Crystal  Symmetry  System  Functional  Result
TaNbPt$_2$  C2/m  (001) biaxial strain, ε = +1.6%  PET-MAD-S 1.6 (machine-learned potential)  energy relative to the unstrained cell 11.20 meV/atom; mean in-plane stress, positive in tension 6.598 GPa
InBPSb  R3m  uniaxially strained by -1.5% along [0001], zero transverse strain  vdW-DF3-opt1  energy relative to the unstrained cell 2.889 meV/atom; uniaxial stress, positive in tension -2.775 GPa
RbAlPH  P63mc  +3% biaxial strain in the (0001) plane  PET-OMAD-S (machine-learned potential)  energy relative to the unstrained cell 11.46 meV/atom; mean in-plane stress, positive in tension 2.787 GPa
YRhTe  F$\bar{4}$3m  ε$_{biax}$ = -2.4% in the (111) plane, all other strains zero  TM  energy relative to the unstrained cell 22.04 meV/atom; mean in-plane stress, positive in tension -6.843 GPa
Au3InSb2  I4/mmm  +1.8% shear strain between [100] and [001]  SevenNet-l3i5 (machine-learned potential)  energy relative to the unstrained cell 0.139 meV/atom; shear stress 0.108 GPa
Al2NP  R3m  -3% biaxial strain in the (0001) plane  DFT-r2SCAN  energy relative to the unstrained cell 23.15 meV/atom; mean in-plane stress, positive in tension -7.821 GPa
8H-silicon carbide  -  uniaxially strained by +3% along [1$\bar{1}$00]  r2SCAN+D3(BJ)-ATM  energy relative to the unstrained cell 13.95 meV/atom; uniaxial stress, positive in tension 14.38 GPa
α-B  R-3m  +2.4% biaxial strain in the (0001) plane  OFR2  energy relative to the unstrained cell 12.98 meV/atom; mean in-plane stress, positive in tension 11.62 GPa
MgGeN$_2$ (magnesium germanium nitride)  R$\bar{3}$m  (10$\bar{1}$0) biaxial strain, ε = -1.5%  DFT-r2SCAN  energy relative to the unstrained cell 7.168 meV/atom; mean in-plane stress, positive in tension -7.838 GPa
Sr2CdAsSb  Cmc21  +1.5% biaxial strain in the (010) plane, other dimensions held  DFT-PBEsol  energy relative to the unstrained cell 4.139 meV/atom; mean in-plane stress, positive in tension 1.410 GPa
Cd2Hg2ZnS5  I-4m2  -0.5% biaxial strain in the (001) plane  PET-OMat-S (machine-learned potential)  energy relative to the unstrained cell 0.195 meV/atom; mean in-plane stress, positive in tension -0.249 GPa
Na₂CaHfTe₄  P2/m, no. 10  -2.4% (001) biaxial strain, out-of-plane dimension fixed  optB88-vdW  energy relative to the unstrained cell 10.21 meV/atom; mean in-plane stress, positive in tension -2.345 GPa